We ran B2GP-PLYP-D3(BJ)//ωB97X-D3(BJ) on gaseous HfMe(NMe2) (name: (dimethylamido)(methyl)hafnium) (remark: not checked against measurements; the spin-orbit correction may lower a closed shell slightly too much; more diffuse functions might bind the anion more) and found that its adiabatic EA is 0.12 eV.
We ran r²SCAN on a free-standing 0.86 nm diameter [10-10] nanowire of Ru (P63/mmc) (20 atoms per repeat, 300 K, current along the wire) (remark: not checked against measurements; magnetic here, unlike the bulk, perhaps spuriously; functionals differ widely on its moments; a lower magnetic state may have been missed) and found that its ballistic conductance for a Fermi level shift of -0.2 eV is 6.01 G₀, its ballistic conductance for a Fermi level shift of -0.1 eV is 5.98 G₀, its ballistic conductance for a Fermi level shift of +0.1 eV is 5.22 G₀ and its ballistic conductance for a Fermi level shift of +0.2 eV is 5.34 G₀.
When the gas-phase reaction GeMe3(NC4H8) → GeMe3 + NC4H8 (NC4H8: pyrrolidino) is calculated with a collision-limit estimate on CCSD(T)//PBE0-D3(BJ) (remark: not checked against measurements), the log10 k∞ (s⁻¹), upper bound, 200 °C is -16.0, the log10 k∞ (s⁻¹), upper bound, 300 °C is -9.7 and the log10 k∞ (s⁻¹), upper bound, 400 °C is -5.3.
We ran B2GP-PLYP-D3(BJ)//ωB97X-D3(BJ) on the gas-phase ion-pair formation e⁻ + AuMe(CO) → AuMe⁻ + CO⁺ + e⁻ (remark: not checked against measurements) and found that its thermochemical threshold Eth(0 K) is 14.97 eV.